Compound & Symmetry & System & Method & Remark & Result \\
\hline
stack of α-In2Se3 (fourfold side up), α-In2Se3 (fourfold side down) and α-In2Se3 (fourfold side down) (bottom to top) in AcBbA CaAbC BcCaB stacking & - & stacking notation starts at the bottom, capitals mark anions & rev-vdW-DF2 & not checked against measurements; rough, as the gap is nearly or fully closed & absolute VBM position (referenced to the vacuum above) -6.480 eV; CBM vs. vacuum (top surface) -6.562 eV \\
a-InGaZnO$_4$ (6.9 OH/nm²) & - & band of the skeletal bend at SiH2 bonded to N and O (mixed with the skeletal bend at N bonded to two C and Si; N-Si stretch of SiH2 bonded to N and O; one mode per cell) at the reacting site before the step O-H* + O-SiH2(NEt2)* → (O)2SiH2* + HNEt2 (earlier: SiH2(NEt2)2 binds at O-H and loses NEt2 as HNEt2), cell area 1.2 nm² & r²SCAN+rVV10 & not checked against measurements; one small patch, and a learned potential made the glass & surface-normal component of the infrared intensity per cell 0.4 km/mol \\
Ni(EtCp)2 adsorbed on Ni/Si-terminated NiSi(111) precovered with 5.2 Cl per nm² & - & surface cell area 1.54 nm² & rev-vdW-DF2 & the layer rearranges into a higher form than its reference, and a lower one may exist; the search may have missed a lower arrangement of the layer & q$_{Bader}$(ads) -0.73 e; change in surface work function after adsorption -0.90 eV; highest adsorbate normal-mode frequency (harmonic approximation) 3154 1/cm \\
hydroxylated m-ZrO$_2$($\bar{1}$11) at a bridging OH coverage of 4.5 nm⁻² & - & F atom (bonded to B) of intact adsorbed BF3, 0.75 nm⁻² coverage & r²SCAN on r²SCAN+rVV10 geometries & a bond of the surface opens & net Bader charge of the fluorine atom in the ground state -0.85 e; final-state Bader charge of F, including the core-hole charge -0.01 e; Bader electron gain ΔN of the adsorbate in response to core ionization (overestimates the transferred charge) 0.14 \\
the reaction ZrCpCl3* + AlI2* → ZrCpCl2* + AlClI2* on Al-terminated D023-ZrAl3(110) & - & - & r²SCAN+rVV10//rev-vdW-DF2 & this method puts whole depositions too far uphill & reaction energy for separately adsorbed reactants and products -0.46 eV \\
HfSiO$_4$ & I4$_1$/amd, No. 141 & Si$_{\mathrm{Hf}}$-V$_{\mathrm{O}}$ associate, lowest-energy configuration for each charge state & DFT-HSE06 & not checked against measurements & relaxation volume for q = +2, E$_F$ at the VBM -10.1 Å^3; trace of the relaxation volume tensor for q = +2, E$_F$ at the CBM -2.3 Å^3; change in formation energy per unit tensile biaxial strain in the (001) plane for charge state +2 with the Fermi level at the valence band maximum 375 meV/%; lowest slope of formation energy vs. tensile strain among defect orientations, uniaxial stress along [100], charge +2, Fermi level at the valence band maximum 63 meV/%; maximum strain derivative of the defect formation energy over orientations, uniaxial tension along [100], charge state +2, Fermi level at the VBM 294 meV/% \\
diamond-cubic Ge & Fd-3m & Hg on Ge's site, at the measured lattice, charge -1, spin 1/2, about Cs symmetry, nucleus: Ge with 4 Ge at 2.45 Å, 3.94 Å from the atom with the most spin, mean of 2 alike & r²SCAN on HSE06 geometries & probably depends on the cell's size; sensitive to the k-mesh & ∫(ρ↑ − ρ↓) dV over the atom's Voronoi cell 0.032 electrons \\
fluorinated monoclinic HfO2(-111), with 18.3 F per nm² & - & one impact of a neutral 50 eV Ar atom, incident along the normal, on a line that passes 1.88 Å from F 1.8 Å above the top and 1.18 Å from F 1.2 Å above the top, slab at 0 K & DFT-r2SCAN & not checked against measurements; one trajectory, not a mean & net impact-induced energy change after slab relaxation, counting departed species at rest and taking the unimpacted slab plus free projectile as zero 6.59 eV \\